r2SCAN run on CaPd5 (P6/mmm, No. 191), Sr(Ca) defect, biaxial ε_∥ = +1.6% on (0001), doping level 1/6 (remark: doubtful: it includes the strain energy of another functional's geometry) finished: substitution energy = -0.1 eV
r2SCAN run on palladium monosilicide (PdSi) (P2_13, No. 198), Sn(Si) defect, 1 of 16 replaced finished: substitution energy = 0.2 eV
PBEsol run on delafossite LuAgO2, Na(Ag) defect, 1 of 7 replaced finished: substitution energy = -1.8 eV
PBEsol run on HfTa2C3 (I4/mmm), P substituting for C (next to 4 Hf and 2 Ta), 1 in 15 finished: substitution energy = 1.8 eV
r2SCAN run on pyrite-type osmium disulfide (Pa-3, No. 205), P(S) defect, 1 of 32 replaced finished: substitution energy = 0.8 eV
PBE+rVV10L run on PZT 50/50 (Pb2ZrTiO6) (P4mm, No. 99), Cu(Pb) defect (site 2 of 2), 1 of 6 replaced (remark: doubtful: it includes the strain energy of another functional's geometry) finished: substitution energy = 2.4 eV
vdW-DF2 run on γ-indium monoselenide (R3m, No. 160), Cd(In) defect (site 1 of 2), 1 of 14 replaced (remark: doubtful: it includes the strain energy of another functional's geometry) finished: substitution energy = 0.3 eV
PBE+D3 run on willemite-II silicon nitride, Se(N) defect, 1 of 16 replaced (remark: doubtful: it includes the strain energy of another functional's geometry) finished: substitution energy = 6.6 eV
r2SCAN run on face-centered cubic nickel, Zn(Ni) defect, 1 of 27 replaced (remark: doubtful: it includes the strain energy of another functional's geometry) finished: substitution energy = -0.3 eV
PBE run on ScTaMo4 (F-43m, No. 216), W(Ta) defect, 1 of 4 replaced finished: substitution energy = 0.8 eV
PBEsol run on Sn2PtS4Se2, Sb(Se) defect in a sheet, 1 of 6 replaced (remark: doubtful: it includes the strain energy of another functional's geometry) finished: substitution energy = 1.3 eV
PBE run on palladium diselenide (PdSe2) (Pa-3, No. 205), S(Se) defect, 1 of 16 replaced finished: substitution energy = 0.2 eV
LDA run on YScGaN3 (P3m1, No. 156), Sn(Ga) defect, 1 of 4 replaced (remark: doubtful: it includes the strain energy of another functional's geometry) finished: substitution energy = 1.0 eV
PET-OMAD-S (machine-learned potential) run on ordered Ga0.5Al0.5N (P3m1, No. 156), Ge(Ga) defect, 1 of 9 replaced finished: substitution energy = 0.8 eV
PET-OMat-S (machine-learned potential) run on WC-type niobium nitride, Hf(Nb) defect, 1 of 18 replaced finished: substitution energy = -0.9 eV
PET-OMat-S (machine-learned potential) run on 4H-niobium diselenide (P-6m2, No. 187), I(Se) defect (site 2 of 4), 1 of 24 replaced (remark: doubtful: it includes the strain energy of another functional's geometry) finished: substitution energy = 0.1 eV
PBEsol run on NiCu2 (Fm-3m, No. 225), Pt(Ni) defect, 1 of 8 replaced (remark: doubtful: it includes the strain energy of another functional's geometry) finished: substitution energy = -0.3 eV
PET-OMAD-S (machine-learned potential) run on ordered Si0.5Ge0.5 (Cm, No. 8), B(Si) defect (site 4 of 5), 1 of 15 replaced finished: substitution energy = 0.5 eV
PBEsol run on Hf2CO (R-3m, No. 166), Nb(Hf) defect, 1 of 14 replaced finished: substitution energy = 1.1 eV
r2SCAN run on YNi5 (P6/mmm), Sr substituting for Y, 1 in 6 (remark: doubtful: it includes the strain energy of another functional's geometry) finished: substitution energy = 2.0 eV
SevenNet-l3i5 (machine-learned potential) run on A15 Nb3Ga, Zn(Ga) defect, 1 of 8 replaced finished: substitution energy = 0.6 eV
PBE run on Hf2TiNb3N6 (P3m1, No. 156), C(N) defect (site 1 of 6), 1 of 24 replaced finished: substitution energy = 1.2 eV
vdW-DF-cx run on Sc6NiTe2 (P31m, No. 157), Se(Te) defect, 1 of 6 replaced (remark: doubtful: it includes the strain energy of another functional's geometry) finished: substitution energy = -0.6 eV
r2SCAN run on ordered Ga0.4In0.6As (Cm, No. 8), Zn(In) defect (site 3 of 3), 1 of 9 replaced (remark: doubtful) finished: substitution energy = 0.5 eV
MACE-MPA-0+D3(BJ) (machine-learned potential) run on WSSe, I(Se) defect in a sheet, 1 of 12 replaced finished: substitution energy = 1.0 eV
rVV10 run on NbSiC2 (P6_3mc, No. 186), Sc(Nb) defect, 1 of 8 replaced (remark: doubtful: it includes the strain energy of another functional's geometry) finished: substitution energy = -0.9 eV
PBE run on SnGe2SeTe2 (Cm, No. 8), P(Te) defect (site 1 of 2), 1 of 8 replaced (remark: doubtful: it includes the strain energy of another functional's geometry) finished: substitution energy = 0.7 eV
PBE run on Hf3WAl2C2 (P3m1, No. 156), P(C) defect (next to 3 Hf and 3 W), 1 of 8 replaced (remark: doubtful: it includes the strain energy of another functional's geometry) finished: substitution energy = 1.0 eV
SevenNet-0 (machine-learned potential) run on MgHgZn2S4 (P3m1, No. 156), As(S) defect (next to 3 Hg and 1 Zn), 1 of 16 replaced finished: substitution energy = 1.1 eV
PBE+D3(BJ) run on Ga3PAs2 (P3m1, No. 156), Se(P) defect, 1 of 4 replaced (remark: doubtful: it includes the strain energy of another functional's geometry) finished: substitution energy = 0.4 eV
LDA run on Li2SrGeS4 (I-42m, No. 121), Ga(Ge) defect, biaxial ε_∥ = +0.8% on (001), doping level 1/4 finished: substitution energy = 0.8 eV
MACE-MPA-0 (machine-learned potential) run on Ga5As4Sb (Cm), Si substituting for As (site 3 of 4), 1 in 12 finished: substitution energy = 0.9 eV